DFT results

crystal & space group & case & method & remark & result \\
\hline
hexagonal CdO & P6$_3$/mmc & - & MS0 & - & density of states N(E) averaged over approximately E$_F$ ± 0.2 eV 0.163 states/eV per atom; average electron speed at the Fermi level 2.011 10⁵ m/s \\
trigonal Co$_4$Ta$_2$W$_3$ & P$\bar{3}$m1 & - & LDA & doubtful: it includes the strain energy of another functional's geometry & E$_f$ 0.14 eV/atom \\
chalcopyrite CuGaTe$_2$ & - & -0.5% uniaxial deformation along [110] & PET-OMat-S (machine-learned potential) & - & energy relative to the unstrained structure 0.126 meV/atom; stress along the uniaxial loading direction (positive for tension) -0.315 GPa \\
rhombohedral Ag$_3$As$_2$Rb$_3$ & R$\bar{3}$m & - & PET-OMat-S (machine-learned potential) & - & volume 31.8 Å^3/atom \\
monoclinic FeMnO$_3$ & P2$_1$/m & at 8 GPa & r²SCAN & - & magnetic moment per atom 1.40 Bohr magnetons per atom \\
tetragonal CuSe$_2$Sr & P4/mmm & - & SevenNet-0 (machine-learned potential) & - & volume 25.5 Å^3/atom \\
tetragonal Ca$_3$O$_7$Sn$_2$ & I4/mmm & - & PBEsol & - & electron effective mass 0.34 mₑ \\
tetragonal Fe$_3$Ta$_2$Zr & P4/mmm & (001) biaxial strain, ε = +2.4% & MN15-L & - & density of states N(E) averaged over approximately E$_F$ ± 0.2 eV 0.689 states/eV per atom; degree of spin polarisation around E$_F$ 13.81 %; largest on-site spin moment 2.548 Bohr magnetons \\